Pd2Ga3 in P-3m1; SOGGA; density of states within about 0.4 eV of the Fermi level: 0.277 states/eV per atom
RbF in Cmcm; RPA@r²SCAN; formation energy: -2.82 eV/atom; vs measured: RbF (Fm-3m): formation enthalpy -549.3 kJ/mol (298 K)
ordered Mg0.5Zn0.5Se in P-421m, #113, 2 + 2 superlattice; r2SCAN meta-GGA; formation energy: -1.11 eV/atom
LuS4Ta in P2/m, #10; HSE06+D3; density: 5.844 g/cm³; mean distance to the nearest neighbour: 2.472 Å; lattice constant a: 5.944 Å; lattice constant b: 3.608 Å; lattice constant c: 6.414 Å; β of the conventional cell: 90.58 °
Li2LaYCu4P4 in P-3m1, 2 + 2 superlattice; AM05; volume: 15.0 Å³/atom
ordered Fe2Rb0.5K0.5Se2 in P4/mmm, #123, 1 + 1 superlattice; DFT (PBEsol); formation energy: -0.48 eV/atom
ordered HfI2.5Br0.5 in Amm2, #38; rev-vdW-DF2; formation energy: -1.26 eV/atom
PSi, sheet, two layers, turned 180°, P over Si; HSE06+D3; calculated smallest direct gap: 2.751 eV; binding energy of the two layers: 0.211 J/m²